Simulation summary

Compound & Space group & Method & Remark & Excess enthalpy over a mechanical mixture of R-3m Pb$_2$SeBr$_2$ and R-3m Pb$_2$SBr$_2$ [meV/atom] \\
\hline
Pb6Se2SBr6 & C2/m & rev-vdW-DF2 & doubtful: it relaxed to a cell whose proportions differ from the given one's by over 8% & 1.483 \\